Calculated properties

r2SCAN+rVV10 on rev-vdW-DF2 geometries gives an ordered monolayer of the phosphonic acid C11H23O3P (R-PO(OH)2 → RPO3H* + ½ H2, R = undec-10-enyl) on bare Mo(110) surface (molecular coverage 3.58 nm⁻², 1 per periodic cell) (remark: this kind of calculation missed its lab check; such changes were mostly too negative) a change in work function on coating of -1.68 eV.
BEEF-vdW on rev-vdW-DF2 geometries gives an ordered monolayer of the carboxylic acid C19H38O2 (R-COOH → RCOO* + H*, R = octadecyl, H* on a surface anion) on clean anatase TiO₂(101) surface (molecular coverage 3.45 nm⁻², 2 per periodic cell) (remark: this kind of calculation missed its lab check; such changes were mostly too negative) a change in work function on coating (the step in the vacuum level, with no band bending) of -1.05 eV.
BEEF-vdW on rev-vdW-DF2 geometries predicts that an ordered monolayer of the amine C18H39N (R-NH2 → RNH2*, R = octadecyl) on bare Cu(100) surface (molecular coverage 5.26 nm⁻², 2 per periodic cell) (remark: this kind of calculation missed its lab check; such changes were mostly too negative; not every molecule is bonded to the surface) has a change in work function on coating of -2.10 eV.
BEEF-vdW on rev-vdW-DF2 geometries predicts that an ordered monolayer of the amine C8H19N (R-NH2 → RNH2*, R = octyl) on bare Co(0001) surface (molecular coverage 3.81 nm⁻², 1 per periodic cell) (remark: this kind of calculation missed its lab check; such changes were mostly too negative) has a change in work function on coating of -2.52 eV.
optB88-vdW on rev-vdW-DF2 geometries gives an ordered monolayer of the thiol C18H38S (R-SH → RS* + H*, R = octadecyl, H* on a surface anion) on bare GaN(101̄0) surface (molecular coverage 2.43 nm⁻², 2 per periodic cell) (remark: this kind of calculation missed its lab check; such changes were mostly too negative) a change in work function on coating (the step in the vacuum level, with no band bending) of -0.78 eV.
rev-vdW-DF2 predicts that an ordered monolayer of the thiol C4H10S (R-SH → RS* + ½ H2, R = butyl) on bare Au(111) surface (molecular coverage 3.92 nm⁻², 2 per periodic cell) (remark: this kind of calculation missed its lab check; without the metal adatoms that real thiolates bind; such changes were mostly too negative; without the herringbone reconstruction) has a change in work function on coating of -1.34 eV.
r2SCAN+rVV10 on rev-vdW-DF2 geometries predicts that an ordered monolayer of the aminosilane C8H21NSi (O-H* + R-SiMe2(NMe2) → O-SiMe2R* + HNMe2, R = butyl) on hydroxylated α-Al2O3(0001), with 15.3 bridging OH per nm² (3.41 molecules per nm², 2 per cell) (remark: this kind of calculation missed its lab check; such changes were mostly too negative) has a change in work function on coating (the step in the vacuum level, with no band bending) of 0.48 eV.
optB88-vdW on rev-vdW-DF2 geometries predicts that an ordered monolayer of the carboxylic acid C3H6O2 (R-COOH → RCOO* + H*, R = ethyl, H* on a surface anion) on bare Cu2O(111) (3.23 molecules per nm², 1 per cell) (remark: this kind of calculation missed its lab check; such changes were mostly too negative; a non-stoichiometric surface may be more stable; protons moved, so the layer isn't quite the equation's product; includes a rearrangement of the surface) has a change in work function on coating (the step in the vacuum level, with no band bending) of -1.49 eV.
r2SCAN+rVV10 on rev-vdW-DF2 geometries predicts that an ordered monolayer of the thiol C2H6S (R-SH → RS* + ½ H2, R = ethyl) on bare Ag(111) surface (molecular coverage 4.63 nm⁻², 1 per periodic cell) (remark: this kind of calculation missed its lab check; without the metal adatoms that real thiolates bind; such changes were mostly too negative) has a change in work function on coating of -0.62 eV.
optB88-vdW on rev-vdW-DF2 geometries gives an ordered monolayer of the alkene C14H25F3 (Si-H* + R-CH=CH2 → Si-CH2CH2R*, R = 12,12,12-trifluorododecyl) on H-terminated Si(111) (one H per surface Si atom) (molecular coverage 3.91 nm⁻², 2 per periodic cell) (remark: this kind of calculation missed its lab check; such changes were mostly too negative) a change in work function on coating (the step in the vacuum level, with no band bending) of 0.37 eV.
r2SCAN+rVV10 on rev-vdW-DF2 geometries gives an ordered monolayer of the carboxylic acid C11H5F17O2 (R-COOH → RCOO* + H*, R = 1H,1H,2H,2H-perfluorodecyl, H* on a surface anion) on bare monoclinic WO3(001) (3.69 molecules per nm², 2 per cell) (remark: this kind of calculation missed its lab check; such changes were mostly too negative; protons moved, so the layer isn't quite the equation's product) a change in work function on coating (the step in the vacuum level, with no band bending) of -0.64 eV.
optB88-vdW on rev-vdW-DF2 geometries predicts that an ordered monolayer of the carboxylic acid C12H24O3 (R-COOH → RCOO* + ½ H2, R = 11-hydroxyundecyl) on bare Ru(0001) surface (molecular coverage 3.97 nm⁻², 1 per periodic cell) (remark: this kind of calculation missed its lab check; such changes were mostly too negative; noisy by about 0.05 eV) has a change in work function on coating of -2.63 eV.